Calculated properties

## dehydrated a-SiO2 (strained, exposed Si sites, 1.4 free OH nm⁻²), C atom (in C3H6O; bonded to 3 H and C; 0.2 Å above the adsorbate-free surface's top heavy atom) of reacted acetone (inserted into a surface Si-O bond), adsorption density 0.69 nm⁻²
PBEsol ΔSCF on r2SCAN+rVV10 geometries results
remark: its lab check passed, but had no case like this; one small patch, and a learned potential made the glass; the surface is metastable, as it has a lower form; other products may be lower
carbon 1s ionisation energy referred to the adsorbate-free surface's vacuum level after calibration against a single measured line: 290.51 eV